| Compound | Space group | System | Functional | Remark | Result | measured |
|---|---|---|---|---|---|---|
| 2H-SnS2 | P-3m1 | sheet, 5 layers | r2SCAN+D3(BJ)-ATM | - | E$_{vac}$ − E$_{VBM}$ 7.0 eV | SnS2 (P-3m1): ionisation energy 6.44 eV (single crystal, 300 K, slight surface contamination, possible band bending, XPS) |
| ordered GaP$_{0.2}$As$_{0.8}$ | Cm, monoclinic | neutral arsenic vacancy defect (site 1 of 4), 30-atom host supercell | DFT-r2SCAN | doubtful | total spin moment per cell 0.333 μ_B; highest spin magnetic moment among all atomic sites 0.034 μ_B | - |
| Cd$_5$ZnSSe$_5$ | P3m1, trigonal | neutral cadmium vacancy defect (site 3 of 5), 36-atom host supercell | DFT (LDA) | - | highest spin magnetic moment among all atomic sites 0.000 μ_B | - |
| calcite-type InBO3 | R-3c | Hg substituting for B, 1 in 8 | AM05 | doubtful: a missing or small moment may come from starting with too little spin, or none | calculated largest E$_g$ near the Fermi energy 1.688 eV | undoped InBO3 (calcite type, R-3c): band gap 5.3 eV (powder) |
| A15 Ti$_3$Sb | - | - | DFT-PBE | - | average DOS within approximately ±0.4 eV of the Fermi level 1.524 states/eV per atom | - |
| Na$_3$AsSe$_3$ | P2$_1$3, cubic | silicon incorporated on the arsenic sublattice, 1 in every 4 substituted | AM05 | - | total spin moment per cell 1 μ_B; highest spin magnetic moment among all atomic sites 0.189 μ_B | - |
| InSb | P3m1 | Sn substituting for In, 1 in 18 | DFT-PBE | - | calculated E$_{LUMO}$ − E$_{HOMO}$ 0.000 eV | - |
| PtNiSi$_2$ (100) surface | Pmn2$_1$, orthorhombic | 7.0-Å-thick slab | revPBE | doubtful: it includes the strain energy of another functional's geometry | surface energy γ 1.6 J m-2 | - |
| Zn$_2$SO | P$\bar{4}$m2, tetragonal | - | DFT-PBE | - | θ$_D$ from elastic constants 366.1 K | - |
| MoNiSi | F$\bar{4}$3m, cubic | palladium incorporated on the nickel sublattice, 1 in every 8 substituted | DFT-PBE | doubtful | ΔE$_{sub}$ 0.2 eV | - |
| ordered AlAs$_{0.5}$Sb$_{0.5}$ | R3m, rhombohedral | silicon incorporated on the antimony sublattice, doped with 25% silicon | DFT-PBEsol | - | lattice parameter along the a axis 4.103 Å; unit cell dimension c 20.68 Å; mean distance between the dopant and its 4 nearest neighbours 2.446 Å; ΔV/V (per-atom volumes) -3.537 % | - |
| ordered Ga$_2$Se$_{0.5}$S$_{2.5}$ | P1, triclinic | - | PET-MAD-S 1.6+D3(BJ) (machine-learned potential) | - | VRH shear modulus G 26.86 GPa; isotropic Young's modulus in the Voigt–Reuss–Hill (VRH) scheme 66.46 GPa; largest normal-mode wavenumber at the simulation cell's Brillouin-zone center 395.6 cm^-1; formation energy referenced to the Cc phases of Ga$_2$Se$_3$ and Ga$_2$S$_3$ 5.573 meV/atom | - |
| Co2NiSi6 | I4/mmm | (100) surface, 7.5 Å film | DFT-PBEsol | - | DOS at the Fermi level 0.548 states/eV per atom | - |
| B4 zinc monoxide (10$\bar{1}$0) surface | - | 5.7-Å-thick slab | PBE+D4 | doubtful: it includes the strain energy of another functional's geometry | surface energy γ 1.0 J m-2 | - |
| wurtzite carborundum | - | aluminum incorporated on the silicon sublattice, -0.5% equibiaxial strain parallel to (0001), Al doping level 25% | DFT-HSE06 | - | calculated E$_{LUMO}$ − E$_{HOMO}$ 0.000 eV | - |
| zinc-blende GaN | F-43m | (110) surface, 8.0 Å film | DFT-PBE | - | CBM depth below vacuum 4.3 eV | GaN (P63mc): electron affinity 4.1 eV (n-type) |